Computed values

HfSn(BO3)2 (R-3) | r2SCAN | mean Bader charge (Hf) 2.80 e | mean Bader charge (Sn) 1.55 e | mean Bader charge (B) 2.42 e | mean Bader charge (O) -1.53 e
AlWZr (Imma) | r2SCAN | mean Bader charge (Zr) 1.34 e | mean Bader charge (W) -2.33 e | mean Bader charge (Al) 0.99 e
Pt$_{8}$Pd$_{2}$Fe (C2/m) | r2SCAN | mean Bader charge (Fe) 1.07 e | mean Bader charge (Pd) 0.12 e | mean Bader charge (Pt) -0.16 e
Zr$_{6}$O$_{11}$ (Pmm2) | r2SCAN | mean Bader charge (Zr) 2.49 e | mean Bader charge (O) -1.36 e
C12H16Cl4CuN2 (C2/c) | r2SCAN+rVV10 | mean Bader charge (N) -1.35 e | mean Bader charge (H) 0.15 e | mean Bader charge (Cu) 0.95 e | mean Bader charge (C) 0.16 e | mean Bader charge (Cl) -0.65 e
GaCs$_{3}$Te$_{3}$ (C2/m) | r2SCAN+rVV10 | mean Bader charge (Cs) 0.76 e | mean Bader charge (Ga) 0.70 e | mean Bader charge (Te) -1.00 e
InPd$_{6}$Pa (P4/mmm) | r2SCAN | mean Bader charge (Pa) 1.74 e | mean Bader charge (Pd) -0.42 e | mean Bader charge (In) 0.75 e
SnIn$_{5}$Ba$_{5}$ (P-6m2) | r2SCAN | mean Bader charge (Ba) 1.12 e | mean Bader charge (In) -0.70 e | mean Bader charge (Sn) -2.13 e
InCu$_{2}$Yb$_{2}$ (P4/mbm) | r2SCAN | mean Bader charge (Yb) 1.31 e | mean Bader charge (Cu) -0.94 e | mean Bader charge (In) -0.73 e
Co$_{2}$La$_{8}$C (C2/m) | r2SCAN | mean Bader charge (La) 0.64 e | mean Bader charge (Co) -1.59 e | mean Bader charge (C) -1.98 e
ordered Ba$_{0.75}$Sr$_{0.25}$I$_{2}$ (I4/mmm) | r2SCAN+rVV10 | mean Bader charge (Ba) 1.53 e | mean Bader charge (Sr) 1.60 e | mean Bader charge (I) -0.77 e
Na3Cr4F12 (R-3) | r2SCAN+U | mean Bader charge (Na) 0.91 e | mean Bader charge (Cr) 1.73 e | mean Bader charge (F) -0.81 e